Computed values

- CrPt12Pd3 [P4/mmm], Fe substituting for Pt (site 2 of 5), 4.17% Fe: DFT (r2SCAN) (remark: doubtful) DOS near EF (about ±0.4 eV) 1.211 states/eV per atom
- SrAg5Se4 [Immm], (100) slab, 8.4 Å thick film: DFT (r2SCAN) IP 4.61 eV
- V15Rh [Pm-3m], vanadium-site W (site 4 of 4), 1 in every 30 substituted: DFT (r2SCAN) DOS near EF (about ±0.4 eV) 1.337 states/eV per atom
- Y3TiGa12 [P4/mmm], neutral Ga interstitial, supercell size: 32 atoms, reference: pure elements: DFT (LDA) (remark: doubtful: it includes the strain energy of another functional's geometry) energy of formation 0.07 eV
- Ga2V2O7 [C2/m]: PET-OMat-S (machine-learned potential) K0 139 GPa
- beta-zinc molybdate, (110) slab, 7.2 Å thick film: DFT (LDA) theoretical smallest direct gap 2.868 eV [measured: bulk ZnMoO4 (wolframite, P2/c): band gap 3.22 eV]
- NbMnPt14 [P4/mmm], neutral Pt vacancy (site 2 of 5), 32-atom cell, from the pure elements: DFT-PBEsol energy of formation 1.00 eV
- TaCo4Ga3 [I4/mmm]: DFT-PBEsol polycrystalline shear wave velocity 2.900 km/s, θD from the mean sound velocity 420.6 K
- MoGeSi [P4/mmm], (110) slab, 6.9 Å thick film: PET-OMat-S (machine-learned potential) E_surf 1.68 J/m^2
- TiAu2 [I4/mmm], Si substituting for Ti, 1 in 9: DFT (r2SCAN) a 3.437 Å, c 8.576 Å, avg. dopant–NN distance (10 neighbors) 2.811 Å, ΔV/V (per-atom volumes) 0.086 %
- W2C (ditungsten carbide) [Pbcn], W-site Mo, 1 in every 16 substituted: DFT (r2SCAN) substitution energy E_sub -0.24 eV
- CaCu2Al [R3m]: DFT (r2SCAN) DOS near EF (about ±0.2 eV) 0.445 states/eV per atom, average electron speed at the Fermi level 6.430 10⁵ m/s
- AgCuZnGeTe4 [I-4]: TASK DOS near EF (about ±0.4 eV) 0.082 states/eV per atom
- La8GeSe7 [I4/mmm], Se-site S (site 2 of 2), 1 in every 14 substituted: HISS DOS near EF (about ±0.4 eV) 0.410 states/eV per atom
- Zr6VSb2 [P31m]: DFT (r2SCAN) DOS near EF (about ±0.4 eV) 0.816 states/eV per atom
- GaAl7P7As [Cm], neutral Li interstitial, 32-atom cell: hybrid DFT (HSE06) theoretical largest gap near EF 2.045 eV, theoretical gap between the highest occupied and lowest unoccupied levels 0.000 eV